Computed values

| Crystal | System | Method | Remark | Classical capture barrier from the configuration-coordinate curves (electron capture at charge +3) [eV] |
|---|---|---|---|---|
| baddeleyite-type hafnium oxide | fluorine–vacancy defect pair (F_O–V_O), first O site 3-coordinate by Hf, mean 2.08 Å, second O site 3-coordinate by Hf, mean 2.08 Å, spin-only moments 0 μB (charge +3) and 1 μB (charge +2) | DFT (r2SCAN) | the pair isn't bound at some charges; from an extrapolated curve; such barriers missed their lab check, and real ones can be far lower | 0.10 |